Calculated properties

Cu2InBS4 in I-4 by GW (G0W0@r²SCAN) → calculated minimum direct band gap 2.43 eV, calculated SOC-corrected band gap 2.40 eV, calculated lowest direct energy gap with spin–orbit effects 2.40 eV
Au<sub>2</sub>Mg<sub>2</sub>Pd in C2/m, monoclinic, gold-197 Mössbauer spectra by DFT-r2SCAN → electric quadrupole splitting at the gold nucleus -0.56 mm/s, gold electric field gradient (V<sub>zz</sub>) -5.32 ×10²¹ V/m², η<sub>Q</sub>(Au) 0.05
PbBi<sub>2</sub>Te<sub>4</sub>/PtSTe bilayer by HSE06 with a spin-orbit shift (remark: unreliable, as it has next to no gap) → calculated band gap of PtSTe 1.230 eV, calculated band gap of PbBi<sub>2</sub>Te<sub>4</sub> 0.449 eV
Bi<sub>2</sub>F<sub>8</sub>Zn in C2/m, monoclinic, holes in the valence band by HSE06+SOC → peak thermoelectric power factor per relaxation time at 300 K 14 ×10¹⁰ W/(m K² s), peak thermoelectric power factor per relaxation time at 600 K 25 ×10¹⁰ W/(m K² s), peak thermoelectric power factor per relaxation time at 900 K 33 ×10¹⁰ W/(m K² s)
AcIrNiO<sub>6</sub> in P312, trigonal by r²SCAN+U → hole effective mass m<sub>h</sub>* in the (001) plane 13 m_e, effective hole mass along the crystallographic c axis 4.3 m_e
CsO<sub>3</sub>V in Pbcm, orthorhombic, calculated at 300 K by DFT-r2SCAN → 50% quantile of the κ<sub>L</sub>-weighted phonon frequency distribution 222 cm⁻¹
CrCsP<sub>2</sub>S<sub>7</sub> in C2, monoclinic, calculated at 300 K by DFT-r2SCAN → lattice thermal conductivity 0.81 W m-1 K-1, isotope-pure lattice thermal conductivity (LTC) 0.82 W m-1 K-1, phonon thermal conductivity κ<sub>ph</sub> in grains of size 100 nm 0.76 W m-1 K-1, phonon thermal diffusivity 0.60 mm²/s, heat capacity at constant volume (C<sub>v</sub>) 1.36 MJ/(m³ K), anharmonic phonon linewidth as a percentage of phonon frequency (weighted by heat capacity) 2.6
AgF<sub>5</sub>Ir in C2/c, monoclinic by DFT-r2SCAN → Ir-site μ<sub>spin</sub> magnitude (incl. SOC) 0.27 Bohr magnetons
SiTe in Cm, monoclinic by r²SCAN+SOC (remark: The undoped crystal's own electrons and holes change the coefficient by 10 μV/K or more up to 10¹⁸ per cm³ at 600 K and up to 10¹⁹ at 900 K, and the second set's often at heavier doping and lower temperature too. Those values, of which some even have their sign reversed, hang on the gap, and on giving electrons and holes the same relaxation time. r2SCAN usually makes a gap too narrow. HSE06 gives these bands a gap of 0.92 eV) → intrinsic thermopower at 300 K -94 uV/K
NaTa3O8 in Ibam, Mn on Ta's site, site 8j at 0.24 0.26 0, in the growth that favours it most by r²SCAN with HSE06 band edges → ΔE<sub>f</sub>(q = +2) with the Fermi energy at the VBM 0.94 eV, ΔE<sub>f</sub>(q = +1) with the Fermi energy at the VBM 1.51 eV
La6Ge3S14 in P3, electrons by HSE06+SOC → thermopower at 300 K for a doping level of 1e+21 cm⁻³ -24 uV/K
ScGeSbO6 in P42nm, W on Sb's site, in the growth that favours it most by r²SCAN with HSE06 band edges → formation energy (E<sub>F</sub> = E<sub>g</sub>/2) -0.31 eV